Computed values

compound & symmetry & case & theory & remark & result \\
\hline
orthorhombic AlV & No. 65 & - & r2SCAN & - & density of states N(E) averaged over approximately E_F ± 0.2 eV 0.576 states/eV per atom; mean Fermi speed 3.980 10⁵ m/s; G_VRH 78.13 GPa; Young's modulus (Voigt–Reuss–Hill average) 200.7 GPa; Hill-averaged Poisson ratio 0.284; v_L (polycrystal) 7.498 km s⁻¹ \\
cubic PbNiCoCd & No. 216 & - & PBEsol & - & density of states N(E) averaged over approximately E_F ± 0.2 eV 0.801 states/eV per atom; mean Fermi speed 3.401 10⁵ m/s; DOS spin polarization near E_F -32.94 %; G_VRH 35.05 GPa; Young's modulus (Voigt–Reuss–Hill average) 94.80 GPa; elastic stiffness c11 130.6 GPa \\
MoTaW4 & Cmmm & - & LDA & - & density of states N(E) averaged over approximately E_F ± 0.2 eV 0.413 states/eV per atom \\
Hf2NbSe2Te4 & P3m1 & +1.5% uniaxial strain along [11-20], other dimensions held & TM & - & density of states N(E) averaged over approximately E_F ± 0.2 eV 0.405 states/eV per atom \\
tetragonal AlCu₂ & No. 139 & using the Au₂Al cell parameters & vdW-DF3-opt2 & - & density of states N(E) averaged over approximately E_F ± 0.2 eV 0.329 states/eV per atom; mean Fermi speed 9.532 10⁵ m/s \\
orthorhombic VTaB₄ & No. 71 & - & PBEsol & - & density of states N(E) averaged over approximately E_F ± 0.2 eV 0.385 states/eV per atom; G_VRH 237.2 GPa; Young's modulus (Voigt–Reuss–Hill average) 565.5 GPa; polarization-averaged intraband plasma energy 6.108 eV; direction-averaged resistivity scaling figure of merit (ρ_0λ) 7.449 10⁻¹⁶ Ω m²; Hill-averaged Poisson ratio 0.192 \\
tetragonal Ga₃Sc₂La & No. 123 & +1.6% (001) biaxial strain & HSE06 & - & density of states N(E) averaged over approximately E_F ± 0.2 eV 0.380 states/eV per atom; ΔE vs. the undeformed cell 3.964 meV/atom; avg. in-plane stress (+ = tension) 1.688 GPa \\
orthorhombic AuPt₂ & No. 71 & - & HSE06 & - & density of states N(E) averaged over approximately E_F ± 0.2 eV 0.938 states/eV per atom; mean Fermi speed 4.586 10⁵ m/s \\
orthorhombic Al₇Ir & No. 65 & - & BEEF-vdW & - & density of states N(E) averaged over approximately E_F ± 0.2 eV 0.324 states/eV per atom \\
rhombohedral In₂Sc₂S & No. 166 & - & PBEsol & - & density of states N(E) averaged over approximately E_F ± 0.2 eV 0.642 states/eV per atom \\
orthorhombic GaPd & No. 62 & - & PBEsol & - & density of states N(E) averaged over approximately E_F ± 0.2 eV 0.378 states/eV per atom \\
cubic RuTi₃ & No. 225 & - & SCAN & - & density of states N(E) averaged over approximately E_F ± 0.2 eV 0.747 states/eV per atom; mean Fermi speed 4.090 10⁵ m/s; DOS spin polarization near E_F -10.29 %; largest local magnetic moment (spin contribution) 1.375 μ_B; energy relative to the Immm phase 56.73 meV/atom \\
trigonal AlGa₂N₂As & No. 156 & - & r2SCAN & - & density of states N(E) averaged over approximately E_F ± 0.2 eV 0.128 states/eV per atom \\
orthorhombic Ga₃AgSc₂ & No. 25 & - & LDA & - & density of states N(E) averaged over approximately E_F ± 0.2 eV 0.582 states/eV per atom \\
rhombohedral KCO₃ & No. 167 & - & LAK & doubtful: the average over energy may be far from the value at the Fermi level itself, and can even change the other way & density of states N(E) averaged over approximately E_F ± 0.2 eV 1.078 states/eV per atom \\
rhombohedral Be₃HgS₃Te & No. 160 & - & PBEsol & - & density of states N(E) averaged over approximately E_F ± 0.2 eV 0.197 states/eV per atom \\